Computed values

HSE06 hybrid DFT predicts that the V_O–Li_Mg center in periclase (magnesium monoxide) (charge 0, spin 1/2, about C4v symmetry, nucleus: Mg with 5 O at 2.03 to 2.09 Å, with the most spin) has a CQ(²⁵Mg) of 5.17 MHz, an EFG asymmetry (Vxx − Vyy)/Vzz of 0.00, a Voronoi spin population of the atom of 0.153 electrons, a Ns↑ − Ns↓ in the atom's PAW sphere of 0.007 electrons, a net p-electron spin within the atom's projector augmented-wave sphere of 0.009 electrons and a Nd↑ − Nd↓ in the atom's PAW sphere of 0.004 electrons.